Computed values

Q: What does PBEsol on HSE06 geometries give for O on P's site next to S on P's site in zinc-blende GaP (F-43m) (charge +1, spin 1/2, about Cs symmetry, nucleus: P with 4 Ga at 2.36 to 2.37 Å, 9.81 Å from the atom with the most spin) (remark: this charge is never the stable one; the isotropic part lacks core polarization; in a test radical the isotropic part was over 25% off the all-electron value)?
A: The isotropic hfcc a(³¹P) is 10.1 MHz and the anisotropic part of the ³¹P hyperfine tensor, (A∥ − a_iso)/2 is 1.66 MHz.

Task: estimate the r²SCAN on HSE06 geometries result for P on In's site next to a vacancy of In in zinc-blende InP (F-43m) (charge 0, spin 1/2, about Cs symmetry, nucleus: P with 3 In at 2.51 to 2.53 Å, 3.92 Å from the atom with the most spin, mean of 2 alike) (remark: a lower, rearranged state exists; the isotropic part lacks core polarization).
Answer: isotropic hfcc a(³¹P) 92.3 MHz and anisotropic part of the ³¹P hyperfine tensor, (A∥ − a_iso)/2 8.23 MHz